Si, interstitial Mo, uncharged defects, concentration 1×10^20 cm^-3 | r²SCAN + T-matrix and Boltzmann transport (remark: this method missed its lab check) | κ_L (300 K, massless defect, IFC perturbation only): 105 W/mK
InP, Pb dopant on an In site, +1 charge state, excluding phonon scattering by free carriers | HSE06 (partly with r²SCAN force constants) + T-matrix and Boltzmann transport (remark: the same calculation in r2SCAN missed its lab check on dopants that give free carriers; the defect's scattering is probably a little low) | κ_ph (T = 300 K, n_def = 1 × 10¹⁷ cm⁻³): 71.4 W/mK | 300 K lattice thermal conductivity at a defect density of 1E18 cm-3: 69.1 W/mK | κ_ph (T = 300 K, n_def = 1 × 10¹⁹ cm⁻³): 56.1 W/mK | lattice thermal conductivity (LTC) with 1 × 10^20 defects/cm^3 at T = 300 K: 31.4 W/mK | phonon thermal conductivity at 300 K and a defect density of 1 × 10²¹ cm⁻³: 13.6 W/mK
GaN, Cu dopant on a Ga site, -1 charge state with 1 unpaired spin, without phonon-carrier scattering, isotropic average | HSE06 (partly with r²SCAN force constants) + T-matrix and Boltzmann transport (remark: the same calculation in r2SCAN missed its lab check on dopants that give free carriers; the defect's scattering is probably a little low; leaves out scattering by the defect's spin or reorientation) | κ_ph (T = 300 K, n_def = 1 × 10¹⁷ cm⁻³): 237 W/mK | 300 K lattice thermal conductivity at a defect density of 1E18 cm-3: 226 W/mK | κ_ph (T = 300 K, n_def = 1 × 10¹⁹ cm⁻³): 172 W/mK | lattice thermal conductivity (LTC) with 1 × 10^20 defects/cm^3 at T = 300 K: 77.6 W/mK
cubic diamond (C), substitutional In dopant, net charge -1 per defect, number density 1 x 10^20/cm^3, scattering by free charge carriers excluded | PBEsol (partly with r²SCAN force constants) + T-matrix and Boltzmann transport (remark: the same calculation in r2SCAN missed its lab check on dopants that give free carriers; from a small supercell, whose images affect the defect strongly) | lattice thermal conductivity κ_L at 300 K for a boundary mean free path of 20 nm: 63.2 W/mK | lattice thermal conductivity κ_L at 300 K for a boundary mean free path of 100 nm: 167 W/mK | lattice thermal conductivity κ_L at 300 K for a boundary mean free path of 1000 nm: 298 W/mK
4H-SiC, Se dopant on a C site, 4H structure, uncharged defect at the h site of the C sublattice, mean over all directions | HSE06 (partly with r²SCAN force constants) + T-matrix and Boltzmann transport (remark: the same calculation in r2SCAN missed its lab check; from a small supercell, whose images affect the defect strongly) | κ_ph (T = 300 K, n_def = 1 × 10¹⁷ cm⁻³): 468 W/mK | 300 K lattice thermal conductivity at a defect density of 1E18 cm-3: 442 W/mK | κ_ph (T = 300 K, n_def = 1 × 10¹⁹ cm⁻³): 338 W/mK | lattice thermal conductivity (LTC) with 1 × 10^20 defects/cm^3 at T = 300 K: 175 W/mK
AlN, Ru dopant on an Al site, direction-averaged, q = +1, n_def = 1e20 cm⁻³, carrier-phonon scattering not included | HSE06 (partly with r²SCAN force constants) + T-matrix and Boltzmann transport (remark: the same calculation in r2SCAN missed its lab check on dopants that give free carriers; the defect's scattering is probably a little low; from a small supercell, whose images affect the defect strongly) | lattice thermal conductivity κ_L at 300 K including only the force-constant perturbation of the defect: 213 W/mK
GaAs, Nb dopant on a Ga site, neutral defect with 2 unpaired electrons, concentration 1 × 10²⁰ cm⁻³ | HSE06 (partly with r²SCAN force constants) + T-matrix and Boltzmann transport (remark: the same calculation in r2SCAN missed its lab check; leaves out scattering by the defect's spin or reorientation; from a small supercell, whose images affect the defect strongly) | κ_L (300 K, defect mass perturbation only): 43.7 W/mK | lattice thermal conductivity κ_L at 300 K including only the force-constant perturbation of the defect: 33.6 W/mK
ZnO, Fe dopant on a Zn site, defects with charge +1 and 5 unpaired electrons, no phonon scattering by free carriers, mean over crystal directions | HSE06 (partly with r²SCAN force constants) + T-matrix and Boltzmann transport (remark: the same calculation in r2SCAN missed its lab check on dopants that give free carriers; the defect's scattering is probably a little low; leaves out scattering by the defect's spin or reorientation) | κ_ph (T = 300 K, n_def = 1 × 10¹⁷ cm⁻³): 54.1 W/mK | 300 K lattice thermal conductivity at a defect density of 1E18 cm-3: 54.1 W/mK | κ_ph (T = 300 K, n_def = 1 × 10¹⁹ cm⁻³): 53.7 W/mK | lattice thermal conductivity (LTC) with 1 × 10^20 defects/cm^3 at T = 300 K: 50.2 W/mK | phonon thermal conductivity at 300 K and a defect density of 1 × 10²¹ cm⁻³: 34.7 W/mK
ZnInGaO4 in R3m, Zr on Zn's site, ordered model, charge +2, no free-carrier scattering, 1e20 defects/cm³, averaged over directions | PBEsol (partly with r²SCAN force constants) + T-matrix and Boltzmann transport (remark: the same calculation in r2SCAN missed its lab check on dopants that give free carriers; the defect's scattering is probably a little low; the real, disordered material conducts heat much less well) | lattice thermal conductivity κ_L at 300 K for a boundary mean free path of 20 nm: 4.97 W/mK | lattice thermal conductivity κ_L at 300 K for a boundary mean free path of 100 nm: 8.58 W/mK | lattice thermal conductivity κ_L at 300 K for a boundary mean free path of 1000 nm: 14.5 W/mK
β-Si₃N₄ in P6₃/m, no. 176, Fe dopant on a Si site, charge state -1, 5 unpaired electrons, free-carrier scattering neglected, defect concentration 1 × 10²⁰ cm⁻³ | PBEsol (partly with r²SCAN force constants) + T-matrix and Boltzmann transport (remark: the same calculation in r2SCAN missed its lab check on dopants that give free carriers; the defect's scattering is probably a little low; leaves out scattering by the defect's spin or reorientation; this method makes the pure crystal's conductivity far too high) | κ_L (⊥ c, 300 K): 61.6 W/mK | phonon thermal conductivity parallel to the c-axis at T = 300 K: 111 W/mK
zincblende GeSi, Ni dopant on a Ge site, ordered cell, neutral defect | r²SCAN + T-matrix and Boltzmann transport (remark: this method missed its lab check; rough, as it's largely extrapolated to long waves; rough, as its electronic state depends on the k-points; the real, disordered material conducts heat much less well) | phonon thermal conductivity at 300 K and a defect density of 1 × 10²¹ cm⁻³: 6.09 W/mK
MgO, Ag dopant on a Mg site, -1 charge state, excluding phonon scattering by free carriers | PBEsol (partly with r²SCAN force constants) + T-matrix and Boltzmann transport (remark: the same calculation in r2SCAN missed its lab check on dopants that give free carriers; the defect's scattering is probably a little low) | κ_ph (T = 300 K, n_def = 1 × 10¹⁷ cm⁻³): 54.2 W/mK | 300 K lattice thermal conductivity at a defect density of 1E18 cm-3: 53.9 W/mK | κ_ph (T = 300 K, n_def = 1 × 10¹⁹ cm⁻³): 51.5 W/mK | lattice thermal conductivity (LTC) with 1 × 10^20 defects/cm^3 at T = 300 K: 40.0 W/mK | phonon thermal conductivity at 300 K and a defect density of 1 × 10²¹ cm⁻³: 17.4 W/mK
cubic BP | HSE06 (partly with r²SCAN force constants) + Boltzmann transport (3- and 4-phonon and isotope scattering) (remark: only informally compared with measurements) | lattice thermal conductivity κ_L at 300 K for a boundary mean free path of 20 nm: 35.2 W/mK | lattice thermal conductivity κ_L at 300 K for a boundary mean free path of 100 nm: 112 W/mK | lattice thermal conductivity κ_L at 300 K for a boundary mean free path of 1000 nm: 305 W/mK
sapphire (Al₂O₃), As dopant on an O site, direction-averaged, q = -1, n_def = 1e20 cm⁻³, carrier-phonon scattering not included | PBEsol (partly with r²SCAN force constants) + T-matrix and Boltzmann transport (remark: the same calculation in r2SCAN missed its lab check on dopants that give free carriers) | κ_L (300 K, defect mass perturbation only): 30.5 W/mK
rutile GeO₂ in P4₂/mnm, no. 136, In dopant on a Ge site, q = -1, without phonon-carrier scattering, orientational average | PBEsol (partly with r²SCAN force constants) + T-matrix and Boltzmann transport (remark: the same calculation in r2SCAN missed its lab check on dopants that give free carriers; the defect's scattering is probably a little low) | κ_ph (T = 300 K, n_def = 1 × 10¹⁷ cm⁻³): 44.9 W/mK | 300 K lattice thermal conductivity at a defect density of 1E18 cm-3: 44.8 W/mK | κ_ph (T = 300 K, n_def = 1 × 10¹⁹ cm⁻³): 43.3 W/mK | lattice thermal conductivity (LTC) with 1 × 10^20 defects/cm^3 at T = 300 K: 35.4 W/mK | phonon thermal conductivity at 300 K and a defect density of 1 × 10²¹ cm⁻³: 18.9 W/mK
BN in F-43m | HSE06 (partly with r²SCAN force constants) + Boltzmann transport (3- and 4-phonon scattering) (remark: only informally compared with measurements) | κ_L (300 K, isotopically pure): 2010 W/mK